Simulation summary

Formula  Space group  System  Theory  Remark  E_f [eV atom⁻¹]  measured
CoCuAl2  P21  -  LAK  doubtful: it includes the strain energy of another functional's geometry  -0.24  -
paraelectric LiTaO3  -  -  SevenNet-0+D3(BJ) (machine-learned potential)  -  -2.78  LiTaO3 (hexagonal, R3c): formation enthalpy -1419.2 kJ/mol (298 K)
tetragonal Ti2CuRuNi2Al2  P4mm, No. 99  1/1 superlattice  WC  -  -0.52  -
orthorhombic Cd2Zn2SeTe3  Pmm2, No. 25  -  PET-OMat-S (machine-learned potential)  -  -0.50  -
trigonal Hf2ZrCN2  P3m1, No. 156  -  PBEsol  -  -1.69  -
Heusler VCo2Sn  -  -  LDA  doubtful: it includes the strain energy of another functional's geometry  -0.10  -
SnPtSe2S2  P2/m  4 + 4 superlattice  rev-vdW-DF2  -  -0.42  -
orthorhombic Pt-Pd compound Pt2Pd3  Immm, No. 71  -  MACE-MPA-0 (machine-learned potential)  -  -0.03  -
WVO4  Pnc2  -  r2SCAN  -  -2.40  -
monoclinic Nb-Mo-Ni compound NbMoNi6  P21/m, No. 11  2/2 superlattice  PBE  -  -0.21  -
rhombohedral Ca-La-Pb compound Ca3La3Pb2  R-3m, No. 166  1/1 superlattice  PET-MAD-S 1.6 (machine-learned potential)  -  -0.45  -
orthorhombic Sr2Ca2As2O  Cmm2, No. 35  2/2 superlattice  PBEsol  -  -1.69  -